First-principles data

MACE-MPA-0 (machine-learned potential) run on NiLi5 [P-62m] finished: formation energy from the elements = 0.07 eV atom⁻¹